Simulation summary

| formula | case | method | remark | ΔE_B(Ge 2p) w.r.t. perfect bulk (initial-state approx., 1 atom, 1.5 Å from defect center) [eV] | initial-state Ge 2p core-level binding-energy shift relative to the perfect crystal, averaged over 2 atoms 3.1 Å from the defect center [eV] | initial-state Ge 2p core-level binding-energy shift relative to the perfect crystal, averaged over 2 atoms 3.3 Å from the defect center [eV] | ΔE_B(Ge 2p) w.r.t. perfect bulk (initial-state approx., 1 atom, 4.2 Å from defect center) [eV] | initial-state Si 2p core-level binding-energy shift relative to the perfect crystal, averaged over 2 atoms 4.4 Å from the defect center [eV] | ΔE_B(Ge 2p) w.r.t. perfect bulk (initial-state approx., 1 atom, 4.4 Å from defect center) [eV] |
|---|---|---|---|---|---|---|---|---|---|
| zinc-blende SiGe | Ga–Sb defect pair (Ga_Si–Sb_Si), ordered alloy, charge state 0 | r2SCAN | such values missed their lab check; one k-point can split like atoms by about 0.3 eV | -0.06 | -0.37 | 0.34 | -0.42 | -0.08 | 0.33 |